Computed values

When a neutral Rb-on-Ag antisite in Cs3RbAg2P2 [Pm] (relative to the pure elements, supercell of 32 atoms) is calculated with PBEsol+D3 (remark: doubtful: it includes the strain energy of another functional's geometry), the formation energy is 0.74 eV.
When a neutral S vacancy defect (site 3 of 4) in NbW2MoS8 [Imm2] (relative to the pure elements, supercell of 24 atoms) is calculated with optB88-vdW (remark: doubtful: it includes the strain energy of another functional's geometry), the formation energy is 3.63 eV.
When a neutral Cr vacancy in Zn2Cr3GaSe8 [R-3m] (28-atom cell, from the pure elements) is calculated with MACE-MPA-0 (machine-learned potential) (remark: not the ground state), the formation energy is 2.82 eV.
When a neutral H interstitial in Ca2Ir2GaSi [P4mm] (relative to the pure elements, supercell of 24 atoms) is calculated with DFT (LDA) (remark: doubtful: it includes the strain energy of another functional's geometry), the formation energy is -0.62 eV.
We ran MS0 on a neutral Li interstitial in K3CuC4N4 [R3c] (relative to the pure elements, supercell of 24 atoms) (remark: doubtful: it includes the strain energy of another functional's geometry) and found that its formation energy is 0.81 eV.
We ran optB88-vdW on a neutral N interstitial in arsenic (As) [P-3m1] (relative to the pure elements, supercell of 36 atoms) (remark: doubtful: it includes the strain energy of another functional's geometry) and found that its formation energy is 2.23 eV.
We ran PET-OMat-S (machine-learned potential) on a neutral In vacancy defect (next to 3 As and 1 Sb) in In4Al3As4Sb3 [Cm] (relative to the pure elements, supercell of 42 atoms) and found that its formation energy is 1.36 eV.
When a neutral Mg-on-Al antisite in Mg3AlB8 [P6/mmm] (48-atom cell, from the pure elements) is calculated with MS2 (remark: doubtful: it includes the strain energy of another functional's geometry), the formation energy is -0.08 eV.
We ran hybrid DFT (HSE06) on a neutral Ru vacancy defect (site 1 of 2) in Ti4Ru2NiAl9 [P4mm] (relative to the pure elements, supercell of 32 atoms) (remark: doubtful: it includes the strain energy of another functional's geometry) and found that its formation energy is 1.86 eV.
We ran DFT-PBEsol on a neutral In vacancy (site 2 of 2) in Au2In2BiSb [P-4m2] (24-atom cell, from the pure elements) and found that its formation energy is 1.08 eV.
When a neutral Zn vacancy defect (next to 3 Pd, 4 Pt and 1 Zn) in Pt3Pd2Zn4 [P-3m1] (relative to the pure elements, supercell of 36 atoms) is calculated with r2SCAN+SOC, the formation energy is 1.77 eV.
When a neutral O vacancy (site 1 of 2) in Li2TaO3 [C2/m] (36-atom cell, from the pure elements) is calculated with DFT (r2SCAN), the formation energy is 6.45 eV.
We ran DFT (r2SCAN) on a neutral Cu vacancy defect in Ca3Cu2Ni2As4 [P-3m1] (relative to the pure elements, supercell of 33 atoms) and found that its formation energy is 0.51 eV.
We ran DFT-PBEsol on a neutral Ga vacancy defect in LaPdGaN [P4/nmm] (relative to the pure elements, supercell of 32 atoms) and found that its formation energy is 2.25 eV.
We ran vdW-DF3-opt1 on a neutral B interstitial in SrPd4Si2 [P42/mnm] (relative to the pure elements, supercell of 28 atoms) (remark: doubtful: it includes the strain energy of another functional's geometry) and found that its formation energy is 1.13 eV.
When a neutral O vacancy defect (site 2 of 3) in divanadium pentoxide (V2O5) [Fdd2] (28-atom supercell, O-rich conditions) is calculated with DFT (r2SCAN), the formation energy is 5.16 eV.
When a neutral As vacancy defect in GaBAs2 [I-42d] (relative to the pure elements, supercell of 64 atoms) is calculated with DFT-PBEsol, the formation energy is 3.43 eV.
When a neutral La vacancy defect in CaLaNi4In2 [Pmm2] (relative to the pure elements, supercell of 32 atoms) is calculated with BEEF-vdW (remark: doubtful: it includes the strain energy of another functional's geometry), the formation energy is 2.68 eV.
When a neutral Te interstitial in MgCd5Te6 [R3] (relative to the pure elements, supercell of 24 atoms) is calculated with DFT-PBEsol, the formation energy is 1.42 eV.
When a neutral Cu vacancy defect (site 4 of 5) in NiCu7 [P2/m] (32-atom supercell, Ni-rich conditions) is calculated with optB86b-vdW (remark: doubtful: it includes the strain energy of another functional's geometry), the formation energy is 1.16 eV.
When a neutral Ga vacancy defect in CaAu6Ga2 [P-31m] (relative to the pure elements, supercell of 27 atoms) is calculated with DFT (r2SCAN), the formation energy is 0.86 eV.
We ran DFT (r2SCAN) on a neutral Y-on-Pd antisite (site 3 of 4) in YTi2Pd9 [P4/mmm] (relative to the pure elements, supercell of 24 atoms) and found that its formation energy is 2.10 eV.
We ran hybrid DFT (HSE06) on a neutral Au interstitial in Hf4AuS8 [I-4m2] (relative to the pure elements, supercell of 26 atoms) (remark: doubtful: it includes the strain energy of another functional's geometry) and found that its formation energy is 1.38 eV.
When a neutral Hf vacancy defect (4-fold site) in Hf3ZrMn2 [P4/mmm] (relative to the pure elements, supercell of 24 atoms) is calculated with DFT (LDA) (remark: doubtful: it includes the strain energy of another functional's geometry), the formation energy is 3.65 eV.